Formula & Case & Method & Remark & Result \\
\hline
aqueous-phase hydrolysis of the Si-O linkage by water in the Si(OH)$_{2}$F-OSi(OH)$_{3}$ cluster representing SiO$_{2}$ & 6 additional explicit water molecules, pure water, associative mechanism & LC-ωPBE-D3(BJ)/SMD//B3LYP-D4 & this method missed its lab check & Gibbs free energy barrier at 25 °C (largest rise from the reactants or any preceding minimum) 42.7 kJ mol⁻¹; log10 k (Eyring, per bond, k in s⁻¹, 25 °C, pure water) 5.3 \\
Si–N bond cleavage in water of the SiRN model cluster Si(SiH$_{3}$)$_{2}$(NH$_{2}$)–NHSiH$_{3}$ by HF$_{2}$⁻ & 3 extra explicit H2O, [etchant] = 1 M, associative pathway & PBE0-D3(BJ)/SMD//B3LYP-D4 & this method missed its lab check; probably overstates the barrier, as another protonated group would leave first; ωB97M-V's Si-N barriers are far below those from measured etch rates & Gibbs free energy barrier at 25 °C (largest rise from the reactants or any preceding minimum) 58.3 kJ mol⁻¹; common logarithm of the transition-state theory (TST) rate per bond per second in 1 molar etchant at 25 °C 2.6 \\
aqueous-phase hydrolysis of the Ta-O linkage by water in the TaO(OH)$_{2}$-OTaO(OH)$_{2}$ cluster representing Ta$_{2}$O$_{5}$ & extra explicit H2O: 4, medium: pure water, reaction: hydrolysis & PBE0-D3(BJ)/SMD//B3LYP-D4 & this method missed its lab check; the metal has fewer neighbors than in many solids, so may react far more easily than its film; the metal may hold too few waters; ωB97M-V's barriers on metals are below measured ones; forms with a further bridge, which can be much lower, were left out & Gibbs free energy barrier at 25 °C (largest rise from the reactants or any preceding minimum) 61.3 kJ mol⁻¹; log10 k (Eyring, per bond, k in s⁻¹, 25 °C, pure water) 2.1 \\
OH⁻ + N(CH$_{3}$)$_{4}$⁺ cleavage of the B-O bond, borosilicate glass cluster model BF$_{2}$-OSi(OH)$_{3}$, in water & with 3 extra waters treated explicitly, 1 mol L⁻¹ preassembled etchant, via an associative path other than the lowest path identified & LC-ωPBE-D3(BJ)/SMD//B3LYP-D4 & this method missed its lab check; rough, as a constrained structure stands in for a saddle & Gibbs free energy barrier at 25 °C (largest rise from the reactants or any preceding minimum) 110.0 kJ mol⁻¹ \\
the aqueous oxidation of the Si-Ge bond of Si(GeH3)3-GeH3 (a cluster model of SiGe) by ClO⁻ & 3 further explicit waters, etchant at 1 mol/L, one-step oxidation & ωB97M-V/C-PCM//B3LYP-D4 & this method missed its lab check; only the oxidant's O transfer was searched, and its Cl transfer may be much faster; ωB97M-V's barriers for Ge and SiGe are far above those from measured etch rates & Gibbs free energy barrier at 25 °C (largest rise from the reactants or any preceding minimum) 67.2 kJ mol⁻¹; common logarithm of the transition-state theory (TST) rate per bond per second in 1 molar etchant at 25 °C 1.0 \\
wet-etch step in which aqueous NH$_{2}$O⁻ breaks the Si-H bond of SiGe (modeled as the cluster SiH(GeH$_{3}$)$_{2}$-H) & 3 extra explicit H2O, [etchant] = 1 M, associative pathway & LC-ωPBE-D3(BJ)/SMD//B3LYP-D4 & this method missed its lab check & Gibbs free energy barrier at 25 °C (largest rise from the reactants or any preceding minimum) 78.7 kJ mol⁻¹; common logarithm of the transition-state theory (TST) rate per bond per second in 1 molar etchant at 25 °C -1.0 \\
the aqueous cleavage of the Si-N bond of Si(NH2)2(OH)-N(SiH3)2 (a cluster model of silicon nitride) by H2F3⁻ & 3 further explicit waters, etchant at 1 mol/L, associative path & ωB97M-V/SMD//B3LYP-D4 & this method missed its lab check; probably overstates the barrier, as another protonated group would leave first; ωB97M-V's Si-N barriers are far below those from measured etch rates & Gibbs free energy barrier at 25 °C (largest rise from the reactants or any preceding minimum) 80.1 kJ mol⁻¹; common logarithm of the transition-state theory (TST) rate per bond per second in 1 molar etchant at 25 °C -1.2 \\
the aqueous cleavage of the Si-H bond of Si(OSiH3)(SiH3)2-H (a cluster model of silicon's native oxide) by NH2O⁻ & 3 further explicit waters, etchant at 1 mol/L, an alternative to the lowest path found, associative path & LC-ωPBE-D3(BJ)/SMD//B3LYP-D4 & this method missed its lab check & Gibbs free energy barrier at 25 °C (largest rise from the reactants or any preceding minimum) 73.9 kJ mol⁻¹ \\
Si–C bond cleavage in the SiC or SiCO cluster model SiF$_{3}$-CH$_{2}$SiH$_{3}$ by H$_{3}$PO$_{4}$ in aqueous solution & 3 extra explicit H2O, [etchant] = 1 M, associative pathway & ωB97M-V/SMD//B3LYP-D4 & this method missed its lab check & Gibbs free energy barrier at 25 °C (largest rise from the reactants or any preceding minimum) 149.5 kJ mol⁻¹; common logarithm of the transition-state theory (TST) rate per bond per second in 1 molar etchant at 25 °C -13.4; log_10 of the per-bond second-order Eyring rate constant (M⁻¹ s⁻¹) at 25 °C in the dilute limit -13.4 \\
Si–Ge scission in SiGe by F⁻(aq) with NH$_{4}$⁺(aq) (cluster model: Si(OH)$_{3}$-GeH$_{3}$) & associative reaction path, 1 M etchant as a preformed complex, 3 added explicit waters & ωB97M-V/C-PCM//B3LYP-D4 & this method missed its lab check; ωB97M-V's barriers for Ge and SiGe are far above those from measured etch rates & Gibbs free energy barrier at 25 °C (largest rise from the reactants or any preceding minimum) 34.7 kJ mol⁻¹; log10 of the per-bond transition state theory rate in s⁻¹ at 25 °C with 1 M preformed etchant complex 6.7 \\
Ti–O bond cleavage in TiF$_{3}$-OTi(OH)$_{3}$ (a cluster model of TiO$_{2}$) by F⁻ in aqueous solution & pathway with the entering group first bound to the metal, at 1 M etchant with 3 more explicit waters & ωB97M-V/SMD//B3LYP-D4 & this method missed its lab check; the metal has fewer neighbors than in many solids, so may react far more easily than its film; the metal may hold too few waters; ωB97M-V's barriers on metals are below measured ones; forms with a further bridge, which can be much lower, were left out & Gibbs free energy barrier at 25 °C (largest rise from the reactants or any preceding minimum) 60.6 kJ mol⁻¹; common logarithm of the transition-state theory (TST) rate per bond per second in 1 molar etchant at 25 °C 2.2 \\
the aqueous cleavage of the Ge-O bond of Ge(OH)3-OSiH3 (a cluster model of SiGe's oxide) by acid hydrolysis with H3O⁺ & 2 further explicit waters, etchant at 1 mol/L, associative path & ωB97M-V/SMD//B3LYP-D4 & this method missed its lab check; probably too high, as the hydronium must stay beside the bond & Gibbs free energy barrier at 25 °C (largest rise from the reactants or any preceding minimum) 55.5 kJ mol⁻¹; common logarithm of the transition-state theory (TST) rate per bond per second in 1 molar etchant at 25 °C 3.1; log_10 of the per-bond second-order Eyring rate constant (M⁻¹ s⁻¹) at 25 °C in the dilute limit 3.1 \\